Compound	Functional	Work of separation [J/m²]	Shortest distance across [Å]	Contact potential [eV]
Pnma NiGe(101) on I4/mcm Ta2Si(211)	r2SCAN+rVV10	3.77	2.27	0.286